Calculated properties

Calculations on gaseous GaHMeCl (name: chlorohydrido(methyl)gallium) with B2GP-PLYP-D3(BJ)//ωB97X-D3(BJ) (remark: not checked against measurements) yield an adiabatic ionization energy of 9.75 eV, an adiabatic electron affinity of 0.50 eV and an anion vertical detachment energy of 1.52 eV. With rev-vdW-DF2, we obtain for the band of the C-C stretch of CH bonded to two C and Ru (mixed with the skeletal bend at Ru bonded to five C and two O; the lower in wavenumber of 2 such; one mode per cell) at the reacting site after the step O-H* + RuCp2 → O-Ru(C5H5)* + CpH on SiO₂(101) (α-cristobalite, 4.9 single silanols/nm²) (1.6 nm² cell) (remark: such values missed their lab check in r2SCAN+rVV10; the product may have lower forms) a harmonic wavenumber of 1095 cm-1. Calculations on a C atom (bonded to 3 H and N; one of 4 alike) of gaseous tetramethylethylenediamine (tmeda) (isolated molecule) with PBEsol ΔSCF on r²SCAN+rVV10 geometries yield a core-level C 1s binding energy (from the vacuum level, calibrated to one measured line) of 291.17 eV and a core-level C 1s binding-energy shift (relative to C bonded to 4 H in gaseous CH4) of 0.33 eV. Calculations on gaseous Al(EtCp) (name: (ethylcyclopentadienyl)aluminium) with PBE0-D3(BJ)//ωB97X-D3(BJ) (remark: not checked against measurements) yield a vertical ionization energy of 7.64 eV and an adiabatic ionization energy of 7.27 eV. Calculations on a free pair of neutral aluminum and platinum atoms (lowest electronic state found, positive if the Pt end is positive) with scalar-relativistic r²SCAN yield a dipole moment (1.2 Å apart) of -0.70 D, a dipole moment (1.3 Å apart) of -1.08 D, a dipole moment (1.4 Å apart) of -1.11 D, a dipole moment (1.5 Å apart) of -1.05 D, a dipole moment (1.6 Å apart) of -1.00 D and a dipole moment (1.8 Å apart) of -1.00 D. With r²SCAN+rVV10, we obtain for monoclinic (P21/c) HfO2 with Sn on 37.5% of the cation sites (stress-free, one quasi-random Hf20Sn12O64 cell) (remark: the monoclinic phase is strongly distorted) an effective coordination number of Sn of 5.9, a mean bond length of Sn of 2.069 Å, an effective coordination number of Hf of 5.9, a mean bond length of Hf of 2.094 Å, an effective coordination number of O of 3.0 and a mean bond length of O of 2.088 Å. Calculations on the band of the symmetric Si-C stretch of CH3 bonded to Si (one mode per cell) at the reacting site after the step O-H* + SiMe3(NMe2) → O-SiMe3* + HNMe2 on hydroxylated MgO(111), with 13.1 bridging OH per nm² (0.9 nm² cell) with r²SCAN+rVV10 (remark: such values missed their lab check in r2SCAN+rVV10; the product may have lower forms) yield a harmonic wavenumber of 617 cm-1 and a harmonic wavenumber with D in place of H of 553 cm-1. Calculations on platinum incorporated on the silicon sublattice in 4H-carborundum (space group P6₃mc, No. 186) (on the hexagonal site of Si, net spin 2 μB at charge 0 and 3 μB at charge -1) with DFT (r2SCAN) (remark: the spin is unsure; from an extrapolated curve; such barriers missed their lab check, and real ones can be far lower) yield a classical capture barrier from the configuration-coordinate curves (hole capture at charge -1) of 1.54 eV. Calculations on gaseous GeMe3(SiMe3) (name: trimethyl(trimethylsilyl)germane) with B2GP-PLYP-D3(BJ)//ωB97X-D3(BJ) (remark: not checked against measurements) yield a vertical ionization energy of 8.56 eV and an adiabatic ionization energy of 7.70 eV. With RPBE//rev-vdW-DF2, we obtain for the reaction Al(N(CH3)2)2(iPr-amd)* → Al(N(CH3)2)(iPr-amd)* + N(CH3)2* on Al/Co-terminated CoAl(110) (iPr-amd: N,N'-diisopropylacetamidinate) (remark: this method puts whole depositions too far uphill) a reaction energy (each species adsorbed separately) of -0.90 eV. With DFT (r2SCAN), we obtain for an O atom (bonded to 4 In; 3.10 Å from the defect) at interstitial H (charge -1; as a hydroxyl; nearest metals In at 2.6 Å, In at 2.7 Å, In at 2.7 Å, In at 2.8 Å and In at 2.9 Å) in am-In₂O₃ (remark: not checked against measurements; a learned potential made the glass; it may ionize in a larger cell; metals trap two of the electrons, and in HSE06 such forms are almost never as stable as charge +1; without the cell's charged background, about 0.2 eV higher per unit of positive charge; with the core hole its sign may differ) an initial-state O 1s binding-energy shift (relative to its element's mean in the defect-free film) of -0.31 eV and an initial-state O 1s binding-energy shift (relative to the same atom without the defect) of -0.07 eV. With r²SCAN+rVV10, we obtain for NH on clean Co(0001) (coverage 1.19 per nm², intact) (remark: this method missed its lab check) an adsorption energy (negative if bound) of -4.71 eV. With hybrid DFT (HSE06), we obtain for antisite nitrogen on the silicon sublattice in beta-trisilicon tetranitride (space group P6₃/m, No. 176) (charge +2, spin 1/2, about Cs symmetry) a net spin on all the N atoms of 0.98 electrons and a net spin on all the Si atoms of 0.02 electrons. Calculations on the second transition state in the aqueous cleavage of the In-O bond of [In(OH)3-OSi(OH)3]⁻ (a cluster model of a silicate of In) by HF2⁻ (3 further explicit waters, etchant at 1 mol/L, a path on which the metal first binds the new group; at this point: In-F forms) with B3LYP-D4/C-PCM (remark: continuum solvation is poor at so high a charge) yield a In-O distance (bond to the leaving group) of 2.115 Å, a magnitude of the imaginary frequency of 72 cm-1, a In-F distance (forming bond) of 2.954 Å and an angle between the forming bond and the bond to the leaving group of 75 degrees. With ωB97M-V/SMD//B3LYP-D4, we obtain for the first transition state in the aqueous cleavage of the Si-C bond of Si(OH)3-CH3 (a cluster model of a low-k organosilicate) by acid hydrolysis with H3O⁺ (3 further explicit waters, etchant at 1 mol/L, dissociative path; at this point: Si-C breaks and H transfer) a Si-C Wiberg bond order (bond to the leaving group) of 0.44, an intrinsic atomic orbital charge on the central Si of 1.93 e and an intrinsic atomic orbital charge on the leaving C of -0.92 e. Calculations on the reaction Mo(NtBu)2(NMe2)2 → Mo(NtBu)2(NMe2)* + NMe2* (Mo(NtBu)2(NMe2)2 = bis(tert-butylimido)bis(dimethylamido)molybdenum) on amorphous WO3 with 4.1 OH per nm² (a model of tungsten's native oxide) (1.46 nm² cell) with HSE06-D3(BJ)//r²SCAN+rVV10 (remark: not checked against measurements; one patch of a glass that a learned potential made) yield a reaction energy (from the separated reactants to the adsorbed products) of -1.48 eV.